DFT results

Compound & Symmetry & System & Method & Remark & Energy of substitution [eV] \\
\hline
Ni$_{6}$CuIn$_{5}$ & P$\bar{6}$m2, #187 & Co$_{Ni}$ defect, 1 out of 18 & HSE06 & - & 1.4 \\
Ti$_{4}$Ru$_{3}$Cu & Pmmm, #47 & Sc$_{Ti}$ defect (next to 4 Cu and 4 Ru), 1 out of 16 & r2SCAN & - & 0.2 \\
2H-NbS$_{2}$ & - & I$_{S}$ defect, 1 out of 16 & optB88-vdW & doubtful: it includes the strain energy of another functional's geometry & 0.4 \\
Co$_{2}$AlSi$_{2}$ & P$\bar{3}$m1, #164 & Ir$_{Al}$ defect, 1 out of 6 & PBEsol & - & 2.2 \\
WMnRu$_{2}$ & Fm$\bar{3}$m, #225 & Hf$_{W}$ defect, 1 out of 8 & PET-OMat-S (machine-learned potential) & - & -1.4 \\
Sc$_{3}$PdAg$_{3}$O$_{8}$ & C2/m, #12 & Hg$_{Ag}$ defect (site 2 of 2), 1 out of 6 & PBEsol & - & 0.3 \\
LaPdGa & P31m, #157 & In$_{Ga}$ defect, 1 out of 9 & r²SCAN+SOC & doubtful: it includes the strain energy of another functional's geometry & 0.1 \\
2H-NbSe$_{2}$ & - & W$_{Nb}$ defect, 1 out of 8 & r2SCAN & doubtful: it includes the strain energy of another functional's geometry & 1.1 \\
Sr$_{2}$Au$_{4}$AlSn$_{3}$ & P$\bar{4}$m2, #115 & La$_{Sr}$ defect, 1 out of 6 & PBEsol & - & -0.5 \\
In2Ge2O7 & Fd-3m & Re substituting for In, 1 in 8 & r2SCAN & - & 3.6 \\
Nb$_{3}$MoRu & C2/c, #15 & substitutional vanadium impurity at the molybdenum site, 1 out of 6 & HSE06 & - & 0.1 \\
HfZr5TiN7 & Cm & O substituting for N (site 6 of 7), 1 in 21 & r2SCAN & - & -1.4 \\
SrCuAs & P6$_{3}$/mmc, #194 & Pd$_{Cu}$ defect, 1 out of 8 & PET-OMAD-S+D3(BJ) (machine-learned potential) & - & -0.4 \\
Zr$_{4}$PtGa$_{3}$ & Pmm2, #25 & Au$_{Pt}$ defect, 1 out of 4 & optB86b-vdW & doubtful: it includes the strain energy of another functional's geometry & 1.1 \\
beta-SrSi$_{2}$ & - & Zr$_{Sr}$ defect, 1 out of 10 & PET-OMat-S (machine-learned potential) & - & 1.0 \\
Y6MoO12 & R-3 & Se substituting for O (next to 4 Y), 1 in 36 & PBEsol & doubtful: the cell isn't fully relaxed & 5.8 \\
cubic AlN & F$\bar{4}$3m, #216 & Pd$_{Al}$ defect, 1 out of 27 & r²SCAN+rVV10 & - & 7.2 \\
Zr$_{3}$MoRu$_{2}$Si$_{3}$ & Cm, #8 & Nb$_{Zr}$ defect (site 1 of 2), 1 out of 9 & PET-MAD-S 1.6 (machine-learned potential) & - & 0.7 \\
Hf4Co7Ge6 & Im-3m & Ti substituting for Hf, 1 in 8 & PBEsol & - & 0.3 \\
stannite Cu$_{2}$ZnSnSe$_{4}$ & - & Cl$_{Se}$ defect, 1 out of 16 & PBEsol & doubtful & 0.1 \\
Ta$_{3}$W$_{2}$ & I4/mmm, #139 & Re$_{W}$ defect, 1 out of 10 & PBEsol & - & -0.8 \\
WO$_{3}$ & P4/nmm, #129 & Mg$_{W}$ defect, 1 out of 8 & PBEsol & doubtful: two programs disagree under PBEsol & 7.7 \\
NaHS & R3m, #160 & P$_{S}$ defect, 1 out of 12 & PBEsol & - & 2.8 \\
In$_{5}$Ga$_{2}$As$_{3}$Sb$_{4}$ & Cm, #8 & Ge$_{Ga}$ defect (next to 1 As and 3 Sb), 1 out of 6 & PBEsol & doubtful & 0.7 \\